| formula | symmetry | case | theory | remark | surface energy [J m⁻²] |
|---|---|---|---|---|---|
| TiMo6 | Fmmm | (100) surface, 6.3 Å film | DFT (PBEsol) | - | 3.42 |
| β-osmium tetraphosphide | - | (001) facet, 18.7 Å thick layer | HSE06 hybrid DFT | doubtful: it includes the strain energy of another functional's geometry | 1.83 |
| lanthanum diselenide | Immm, No. 71 | (100) facet, 6.4 Å thick layer | DFT-LDA | doubtful: it includes the strain energy of another functional's geometry | 0.87 |
| Co3Si | I4/mmm, No. 139 | (100) facet, 5.3 Å thick layer | DFT (PBEsol) | - | 2.81 |
| NbTl2CsTe4 | I-42m, No. 121 | (100) facet, 20.5 Å thick layer | DFT (PBEsol) | - | 0.17 |
| Al2GaBP4 | P3m1, No. 156 | (11-20) facet, 3.7 Å thick layer | HSE06 hybrid DFT | - | 0.50 |
| CuAg4 | I4/m, No. 87 | (100) facet, 9.5 Å thick layer | r2SCAN meta-GGA | - | 1.19 |
| Cd2Pb4Se5Te | P-3m1, No. 164 | (10-10) facet, 11.0 Å thick layer | LAK | doubtful: it includes the strain energy of another functional's geometry | 0.33 |
| Al3Ir | P4_2/mnm, No. 136 | (100) facet, 16.3 Å thick layer | HSE06 hybrid DFT | doubtful: it includes the strain energy of another functional's geometry | 2.08 |
| Sn2Ni3CuSb | Cm, No. 8 | (010) facet, 4.0 Å thick layer | HSE06 hybrid DFT | doubtful: it includes the strain energy of another functional's geometry | 1.23 |
| Cu2Ni | P-3m1, No. 164 | (10-10) facet, 10.8 Å thick layer | DFT (PBEsol) | - | 2.20 |
| CdPb4Te5 | C2/m, No. 12 | (100) facet, 15.4 Å thick layer | r2SCAN+SOC | doubtful: it includes the strain energy of another functional's geometry | 0.30 |
| ZnHg2Cd2Te5 | I-4m2, No. 119 | (100) facet, 9.1 Å thick layer | HSE06 hybrid DFT | - | 0.19 |
| Ga2ZnCuLa | I-4m2, No. 119 | (100) facet, 4.3 Å thick layer | BEEF-vdW | doubtful: it includes the strain energy of another functional's geometry | 1.14 |
| Au3Pt | I4/mmm, No. 139 | (100) facet, 4.1 Å thick layer | r2SCAN meta-GGA | - | 1.33 |
| PdRh5Y6 | Cmmm, No. 65 | (010) facet, 7.2 Å thick layer | vdW-DF3-opt2 | doubtful: it includes the strain energy of another functional's geometry | 1.51 |
| half-Heusler lithium zinc arsenide | F-43m, No. 216 | (110) facet, 8.3 Å thick layer | PET-OMAD-S (machine-learned potential) | - | 0.57 |
| L12 Pt3Zr | - | (111) facet, 9.2 Å thick layer | r2SCAN+D3(BJ) | - | 2.38 |
| AlRh4 | I4/m, No. 87 | (110) facet, 12.6 Å thick layer | HISS | doubtful: it includes the strain energy of another functional's geometry | 2.54 |
| Y2MgCa | P4/mmm, No. 123 | (110) facet, 5.3 Å thick layer | r2SCAN+SOC | - | 0.78 |
| Sn2CuPdLa | P2_1/m, No. 11 | (010) facet, 8.9 Å thick layer | mBEEF | doubtful: it includes the strain energy of another functional's geometry | 1.02 |
| Zn3Ag4 | I4/mmm, No. 139 | (100) facet, 6.1 Å thick layer | DFT (PBEsol) | doubtful: the cells may differ in a second way, such as a distortion that only some of them made, so their differences needn't come from the stated change | 1.17 |
| Na3BiO4 | P2/c | (010) surface, 13.4 Å film | DFT (PBEsol) | - | 0.61 |
| AgAuPdY | I-4m2, No. 119 | (100) facet, 6.2 Å thick layer | DFT (PBEsol) | - | 1.33 |